Computed values

- dissociative electron capture by gaseous CH2FCl to give CH2Cl⁻ and atomic fluorine: r2SCAN-D4//ωB97X-D3(BJ) (remark: not checked against measurements) thermochemical threshold energy at 0 K 4.07 eV
- gaseous GaMe3(OH2), name: aquatrimethylgallium: r2SCAN-D4//ωB97X-D3(BJ) (remark: not checked against measurements; the ion is at best metastable) anion vertical detachment energy (the anion is in loosely held pieces) 1.20 eV
- two-atom system of uncharged Cr and Tl in free space, lowest state found, referenced to the free atoms: scalar-relativistic CCSD(T) (remark: not checked against measurements; lacks spin-orbit coupling, which matters here; less sure, as one determinant describes the pair poorly) interaction energy (1.5 Å apart) 25.20 eV
- Cu [Fm-3m, #225], Mo_Cu + O_i defect complex, 108-site supercell, pair separation 1.91 Å, 4 common host neighbors, O coordinated by 5 Cu: DFT-r2SCAN shortest O-Cu distance 1.98 Å
- gas-phase reaction Ge(OiPr)2 → Ge(OH)(OiPr) + propene: ωB97M(2)//PBE0-D3(BJ) (remark: not checked against measurements) activation enthalpy at 298 K (one step) 253.6 kJ/mol
- interstitial H in amorphous InGaZnO4 (cooled at 270 K/ps), 168-atom sample no. 5: r2SCAN + transition-state theory (remark: a learned potential made the glass; the activation energy is too high, to judge by measurements) log10 of the defect's diffusivity in cm²/s (charge +1, at 100 °C) -15.1, log10 of the defect's diffusivity in cm²/s (charge +1, at 200 °C) -12.3, log10 of the defect's diffusivity in cm²/s (charge +1, at 300 °C) -10.5, log10 of the defect's diffusivity in cm²/s (charge +1, at 400 °C) -9.3
- rutile TiO2 with 2 Y for Ti and 2 interstitial Li in 8 formula units, lowest arrangement found, stress-free, space group Ima2, the ideal rutile cell's axes a ≤ b, single domain at 0 K and fixed strain: r2SCAN+rVV10 with PBEsol's Born charges and ε∞ (remark: this method missed its lab check; functionals disagree on how polar it is; the cell is polar, so this may be a frozen ferroelectric's response; undoped rutile TiO2 comes out much too soft) permittivity between fields of ±1 MV/cm (along c) 41.8, polarization induced by 1 MV/cm (along c, in the stiffer sense) 3.40 μC/cm², energy density stored at 1 MV/cm (along c, in the stiffer sense) 1.67 J/cm³, polarization induced by 1 MV/cm (along c, in the softer sense) 3.84 μC/cm², energy density stored at 1 MV/cm (along c, in the softer sense) 1.98 J/cm³
- amorphous gallium zinc oxide with an atomic Ga:Zn ratio of 2:1, O atom (bonded to 2 Ga and 2 Zn; 3.51 Å from the defect) at an O vacancy holding one H (charge -1; as H on metal; the missing O was bonded to 2 Ga and 2 Zn; nearest metals Ga at 1.1 Å, Ga at 1.7 Å, Zn at 2.5 Å, Ga at 3.2 Å and Zn at 3.4 Å): DFT-r2SCAN (remark: such values missed their lab check; a learned potential made the glass; metals trap two of the electrons, and in HSE06 such forms are almost never as stable as charge +1; includes a lasting rearrangement of the glass; the sign means little, as η is near 1) quadrupole coupling C_Q of ¹⁷O -2.37 MHz, field-gradient asymmetry η 0.96
- Al at the coincidence boundary between Mo (110) and 3C-SiC (111) terminated by Si, on the most strongly compressed Mo site, 0.84 nm²/solute, 6:5 matched surface cells, rotated 19.5°, SiC strained by 2.3%/0.2%: DFT-r2SCAN (remark: not checked against measurements; an idealized interface, with no sites tried inside the SiC) segregation energy from a substitutional site in bulk Mo (negative if bound) 0.18 eV
- O vacancy filled by one H in amorphous In-Ga-Zn oxide, In:Ga:Zn atomic ratio 1:4:1, mean over 3 sites with 2 Ga and 1 Zn nearby: DFT-HSE06 (remark: a learned potential made the glass; not checked against measurements) lowest single-hop barrier (charge +1, from H on metal to a hydroxyl) 1.14 eV, lowest single-hop barrier (charge +1, H moves among the metals) 2.40 eV
- bare β-Ga2O3(010), C atom (in C5HF6O2; bonded to 3 F and C; C-F 1.33 to 1.35 Å, C-C 1.56 Å) of reacted hexafluoroacetylacetone (enol) (split into C5HF6O2 (on Ga and O) and H (on O)), coverage 0.73 per nm²: PBEsol ΔSCF on r2SCAN+rVV10 geometries (remark: its lab check passed, but had no case like this; the surface is metastable, as it has a lower form; other products may be lower) core-level C 1s binding energy (from the vacuum level of the adsorbate-free surface, calibrated to one measured line) 297.26 eV
- shorted metal-ferroelectric-metal structure of Pca2_1 HfO2(001) with Mo(110) as top and bottom electrodes, abrupt single-domain model, 8 cation planes across the film, bcc Mo lattice-matched to the film by strain, cubic fluorite as the polarization reference: LDA on r2SCAN+rVV10 geometries (remark: the same calculation in HSE06 missed its lab check) electron barrier (interface that the polarization points away from) 1.66 eV, electron barrier (interface that the polarization points toward) 1.87 eV, hole barrier (interface that the polarization points away from) 2.66 eV, hole barrier (interface that the polarization points toward) 2.44 eV
- gas-phase ion-pair formation e⁻ + CpH → C5H5⁺ (SMILES [C]1=CCC=C1) + H⁻ + e⁻, parent molecule: cyclopentadiene: r2SCAN-D4//ωB97X-D3(BJ) (remark: not checked against measurements) thermochemical threshold energy at 0 K 12.27 eV
- amorphous InGaZnO_x (In/Ga/Zn molar ratio 1/3/2), O atom (neighbours Ga at 1.85 Å (which has 4 O), Ga at 1.96 Å (5 O), In at 2.17 Å (4 O); 3.23 Å from the defect) at an O vacancy (charge +1; the missing O was bonded to 2 In and 2 Zn; nearest metals In at 2.0 Å, Zn at 2.1 Å, Zn at 2.3 Å, In at 2.8 Å and Zn at 3.2 Å): HSE06 on r2SCAN geometries (remark: not checked against measurements; a learned potential made the glass; this form is never the stable one in HSE06) isotropic ¹⁷O hyperfine coupling -64.5 MHz, principal ¹⁷O hyperfine value (smallest in size) -48.0 MHz, principal ¹⁷O hyperfine value (middle in size) -48.1 MHz, principal ¹⁷O hyperfine value (largest in size) -97.6 MHz
- polar dissociation of an isolated NiFCl molecule to NiCl⁺ and F⁻ by electron impact: B2GP-PLYP-D3(BJ)//ωB97X-D3(BJ) (remark: not checked against measurements) thermochemical threshold energy at 0 K 10.57 eV
- splitting of surface-bound SiHF3 into surface-bound SiF3 and one hydrogen adatom on the silicon/titanium-terminated (131) face of C54 TiSi2 (a-axis shortest, c-axis longest): harmonic transition-state theory on RPBE//rev-vdW-DF2 (remark: no saddle, as the path falls straight to the products) log10 of the forward rate constant in s⁻¹ (200 °C) 12.8, log10 of the forward rate constant in s⁻¹ (300 °C) 12.8, log10 of the forward rate constant in s⁻¹ (400 °C) 12.7, log10 of the backward rate constant in s⁻¹ (300 °C, per site at unit coverages) 10.9, log10 of the reaction probability per collision from the gas (300 °C) -0.3
- gas-phase RhF5 fragmenting into RhF4 and atomic fluorine: CCSD(T)//ωB97X-D3(BJ) (remark: not checked against measurements) bond dissociation energy at 0 K 1.42 eV
- CH2CHCCH2* + O* → CH2CCHCH* + OH* on Ru(10-15): harmonic transition-state theory on RPBE//rev-vdW-DF2 log10 of the forward rate constant in s⁻¹ (200 °C, per site at unit coverages) -5.2, log10 of the forward rate constant in s⁻¹ (300 °C, per site at unit coverages) -2.1, log10 of the forward rate constant in s⁻¹ (400 °C, per site at unit coverages) 0.2, log10 of the backward rate constant in s⁻¹ (300 °C, per site at unit coverages) -1.0
- amorphous InGaZnO_x (In/Ga/Zn molar ratio 2/1/2), O atom (bonded to 1 In and 3 Zn; 3.73 Å from the defect) at interstitial H (charge -1; as a hydroxyl; nearest metals Zn at 2.3 Å, Zn at 2.4 Å, In at 2.5 Å, In at 2.7 Å and In at 3.3 Å): LAK on r2SCAN geometries (remark: such values missed their lab check; a learned potential made the glass; metals trap two of the electrons, and in HSE06 such forms are almost never as stable as charge +1; includes a lasting rearrangement of the glass) quadrupole coupling C_Q of ¹⁷O 1.31 MHz
- hydroxylated monoclinic ZrO2(-111), with 4.5 bridging OH per nm², H2O adsorbed on a full inhibitor layer of butanal (bound by butanal + H* → C4H9O*; 3.0 per nm²), 1.33 nm² cell: optB88-vdW//r2SCAN+rVV10 (remark: r2SCAN+rVV10 missed its lab check on layers' densities and losses) molecular adsorption energy (negative if bound) -1.24 eV
- bond-breaking step that turns adsorbed SiHCl2 into adsorbed SiHCl plus chlorine adatom on Co/Si-terminated CoSi2(110): harmonic transition-state theory on r2SCAN+rVV10//rev-vdW-DF2 (remark: the same calculation in rev-vdW-DF2 missed its lab check on barriers) log10 of the forward rate constant in s⁻¹ (200 °C) 9.1, log10 of the forward rate constant in s⁻¹ (300 °C) 9.8, log10 of the forward rate constant in s⁻¹ (400 °C) 10.3, log10 of the backward rate constant in s⁻¹ (300 °C, per site at unit coverages) 9.1
- [WO4]2- + C2H2O4 = [WO2(C2O4)(OH)2]2- (aqueous), ligand, in any protonation state: oxalate: ωB97M-V/C-PCM//B3LYP-D4 with no outer waters (remark: not checked against measurements, and ωB97M-V/SMD's mean absolute error on binding constants is 8.1 log units) log10 of the equilibrium constant at 25 °C 20.3
- Cu replacing Al at the coincidence heterointerface of RuAl(110) and the Ti-terminated (111) face of TiN, 1.64 nm² of interface per solute atom, surface cell ratio 13:21, relative rotation 11.3°, residual TiN strain 1.7% / -1.2%: DFT-r2SCAN (remark: this method missed its lab check; an idealized interface, with no sites tried inside the TiN; the conductor would break within itself first) Rice-Wang change in the work of separation per solute atom (negative if embrittling) (solute on the RuAl fracture surface) 0.17 eV, change in the work of separation per area (solute on the RuAl fracture surface) 0.02 J/m²
- Sc solute at the Ir Σ5(210)[001] STGB (fcc), boundary loaded with 1.21 solute atoms per nm²: RPBE (remark: the same calculation in r2SCAN missed its lab check) segregation energy from its most stable site in bulk Ir (negative if bound) (most stable site) -0.80 eV